DFT results

cubic InSb (100)/monoclinic Al2O3 (100) was studied in r²SCAN+rVV10 with HSE06 band edges, where its barrier height for holes going from InSb to Al2O3 equals 4.22 eV and its barrier height for electrons going from Al2O3 to InSb equals -2.33 eV.